Crystal	Symmetry	System	Method	Remark	Result
Y6CoNiTe2	Pm	-	MACE-MPA-0 (machine-learned potential)	-	ΔH_f -0.69 eV atom⁻¹
intermetallic IrNiCuAl	-	(110)-oriented slab, thickness ~8 Å, Pt replacing the outermost Al atoms	PBEsol	-	average DOS within approximately ±0.2 eV of the Fermi level 1.076 states/eV per atom
cubic silver tin antimonide (AgSnSb)	F-43m	(110) slab, 4.8 Å thick layer	HSE06	doubtful: it includes the strain energy of another functional's geometry	specific surface energy 0.42 J/m^2
alpha-AgGaO2	R-3m	Li substituting for Ag, 1 in 7	LDA	doubtful: it includes the strain energy of another functional's geometry	substitution energy E_sub -2.15 eV
orthorhombic manganese iron cobalt boride (MnFe6CoB4)	Cmm2	Vac_B^{0} (next to 2 B and 8 Fe), 36-atom host supercell	r²SCAN	-	mean outward relaxation of the nearest neighbours around the defect -0.017 Å; maximum host-atom displacement 0.084 Å
monoclinic intermetallic Zr2CoGa	P21/m	-	PET-OMat-S (machine-learned potential)	doubtful: it relaxed to a cell whose proportions differ from the given one's by over 8%	ΔH_f -0.47 eV atom⁻¹
full-Heusler Fe2MnSi	-	Cr_Mn, 1 in every 8 substituted	r²SCAN	doubtful	average DOS within approximately ±0.4 eV of the Fermi level 0.595 states/eV per atom; spin polarization near the Fermi level 73.68 %; net spin magnetic moment per cell 19 μ_B; max. atomic spin moment m_s 2.798 μ_B
cubic intermetallic Co3Sn7	Im-3m	Cd_Sn (7-fold site), 1 in every 28 substituted	HSE06	doubtful	substitution energy E_sub -0.07 eV
NbW5CN5	Pm	-	r²SCAN	-	cell volume per atom 10.3 Å³ per atom
Y4ScSb5	I4/m	(100) surface, 4.8 Å film	HSE06	-	ionization potential 4.53 eV
AlB3N2P2	Cm	-	r2SCAN+D3(BJ)	-	calculated bandgap 1.92 eV
monoclinic yttrium scandium indium nitride (Y3Sc3In2N8)	Pm	Hg_In (site 1 of 2), 1 in every 4 substituted	r²SCAN	-	net spin magnetic moment per cell 0.954 μ_B; max. atomic spin moment m_s 0.147 μ_B
hexagonal ordered ScP0.5As0.5	P63/mmc	-	PBEsol	-	average DOS within approximately ±0.2 eV of the Fermi level 0.176 states/eV per atom
orthorhombic titanium zinc oxide (Ti2ZnO)	Cmcm	(001) slab, 10.3 Å thick layer	r²SCAN	-	workfunction 3.65 eV
hexagonal tantalum ruthenium germanide (TaRuGe)	P-6m2	-	GAM	-	bulk modulus K 224 GPa
rhombohedral intermetallic Mg4Au3In	R-3m	(10-10) slab, 4.1 Å thick layer	HSE06	-	calculated bandgap 0.00 eV
CoCuAgAl2	Cmcm	-	EAM (force field)	-	isotropic aggregate V_S 2.452 km s⁻¹; θ_D from the mean sound velocity 334.3 K
orthorhombic intermetallic Mg14NiSn	Amm2	Sn_i^{0}, supercell size: 32 atoms, reference: pure elements	WC	doubtful: it includes the strain energy of another functional's geometry	formation enthalpy -0.36 eV
triclinic silver pyrotungstate	P-1	-	GW (G₀W₀@PBEsol)	-	calculated maximum gap around the Fermi energy 2.582 eV; calculated energy of the lowest unoccupied state relative to the highest occupied state 2.582 eV
Pd5Se4	P21/c	-	HSE06	doubtful: it includes the strain energy of another functional's geometry	ΔH_f -0.40 eV atom⁻¹
tetragonal intermetallic Rh5Zn	P4/mmm	(101) slab, 5.2 Å thick layer	PBEsol	-	specific surface energy 2.57 J/m^2
monoclinic ZnAgPS2O2	C2	-	HSE06	-	average electron effective mass 0.33 mₑ
monoclinic Sr4SbBr5	C2/m	(010) slab, 9.2 Å thick layer	HSE06	-	calculated E_g (direct) 1.692 eV
tetragonal ordered TaW0.5Mo0.5	P4mm	(110) slab, 4.5 Å thick layer	v2-sregTM	-	average DOS within approximately ±0.2 eV of the Fermi level 1.302 states/eV per atom